Calculated properties

Q: What does SCAN+rVV10 give for the (11-20) surface of Au2SnSb (R-3m) (8.1 Å film)?
A: The work function is 4.69 eV.

Q: What does DFT-HSE06 give for the (0 1 0) face of Mg2La3In4 (C2/m, no. 12) (film 7.4 angstroms in thickness)?
A: The work function is 3.57 eV.